When Co3Ti4W (P4/mmm, tetragonal) is calculated with MS0, the near-Fermi-level density of states (DOS, window half-width ≈ 0.2 eV) is 0.926 states/eV per atom.
We ran PBEsol on As4BeMgSi2 (I-4, tetragonal) and found that its lowest ω_opt(Γ) (< 0 if imaginary) is 84.62 cm-1.